DFT results

CaZnOSe in Pnma by r2SCAN → electric field gradient Vzz at Se -9.25 ×10²¹ V/m², asymmetry parameter of the electric field gradient at Se 0.21
Sc₃AlSe₆ in Cmc2₁ by r2SCAN → electric field gradient Vzz at Al -0.98 ×10²¹ V/m², asymmetry parameter of the electric field gradient at Al 0.73, absolute value of eQV_zz/h at the aluminum nucleus 3.48 MHz, highest nuclear quadrupole resonance frequency of aluminum 0.962 MHz
Cu₃RhO₆ in R3 by r2SCAN → electric field gradient Vzz at Rh -2.99 ×10²¹ V/m², asymmetry parameter of the electric field gradient at Rh 0.00
Sc12Fe6In in Im-3 by r2SCAN → electric field gradient Vzz at Sc -2.72 ×10²¹ V/m², asymmetry parameter of the electric field gradient at Sc 0.10, absolute value of eQV_zz/h at the scandium nucleus 14.5 MHz, highest nuclear quadrupole resonance frequency of scandium 3.09 MHz, electric field gradient Vzz at Fe -5.27 ×10²¹ V/m², asymmetry parameter of the electric field gradient at Fe 0.37
Sr₂Ag₃Al₄Sn in P4̄m2 by r2SCAN → electric field gradient Vzz at Sr 3.15 ×10²¹ V/m², asymmetry parameter of the electric field gradient at Sr 0.62, absolute value of eQV_zz/h at the strontium nucleus 23.3 MHz, highest nuclear quadrupole resonance frequency of strontium 3.75 MHz, electric field gradient Vzz at Sn -10.2 ×10²¹ V/m², asymmetry parameter of the electric field gradient at Sn 0.00
TiTaMnCo in P4mm by r2SCAN → electric field gradient Vzz at Ti 0.05 ×10²¹ V/m², asymmetry parameter of the electric field gradient at Ti 0.00, absolute value of eQV_zz/h at the titanium nucleus 0.300 MHz, highest nuclear quadrupole resonance frequency of titanium 0.064 MHz, electric field gradient Vzz at Ta 6.39 ×10²¹ V/m², asymmetry parameter of the electric field gradient at Ta 0.00
Cs6HfS4 in P63mc by r2SCAN+rVV10 → electric field gradient Vzz at Hf -4.07 ×10²¹ V/m², asymmetry parameter of the electric field gradient at Hf 0.00, absolute value of eQV_zz/h at the hafnium nucleus 331 MHz, highest nuclear quadrupole resonance frequency of hafnium 71.0 MHz
NaBiMgCl₆ in P3̄1c by r2SCAN+rVV10 → electric field gradient Vzz at Na 0.012 ×10²¹ V/m², asymmetry parameter of the electric field gradient at Na 0.00, absolute value of eQV_zz/h at the sodium nucleus 0.031 MHz, highest nuclear quadrupole resonance frequency of sodium 0.015 MHz, electric field gradient Vzz at Bi 4.56 ×10²¹ V/m², asymmetry parameter of the electric field gradient at Bi 0.00
Li₂TlRhF₆ in C2/c by r2SCAN → electric field gradient Vzz at Rh -2.26 ×10²¹ V/m², asymmetry parameter of the electric field gradient at Rh 0.08
LaPd2BiAs in P4/nmm by r2SCAN → electric field gradient Vzz at La -4.68 ×10²¹ V/m², asymmetry parameter of the electric field gradient at La 0.00, absolute value of eQV_zz/h at the lanthanum nucleus 23.3 MHz, highest nuclear quadrupole resonance frequency of lanthanum 5.00 MHz, electric field gradient Vzz at Bi 9.11 ×10²¹ V/m², asymmetry parameter of the electric field gradient at Bi 0.00
NaGaCr2O8 in C2/m by r2SCAN → electric field gradient Vzz at Na -0.76 ×10²¹ V/m², asymmetry parameter of the electric field gradient at Na 0.85, absolute value of eQV_zz/h at the sodium nucleus 1.92 MHz, highest nuclear quadrupole resonance frequency of sodium 1.07 MHz, electric field gradient Vzz at Ga 1.02 ×10²¹ V/m², asymmetry parameter of the electric field gradient at Ga 0.22
GdY2Rh2PdTl3 in Amm2 by r2SCAN → electric field gradient Vzz at Rh 10.6 ×10²¹ V/m², asymmetry parameter of the electric field gradient at Rh 0.36, electric field gradient Vzz at Pd 3.04 ×10²¹ V/m², asymmetry parameter of the electric field gradient at Pd 0.45, absolute value of eQV_zz/h at the palladium nucleus 48.5 MHz, highest nuclear quadrupole resonance frequency of palladium 14.0 MHz